Calculated properties

With PBEsol+DMFT at 600 K, we obtain for Sr3Fe3O8 (Cm) (double counting: following, kelvin: 600) a proportion of states on the magnetic ions at that gap's poorer edge of 12 %.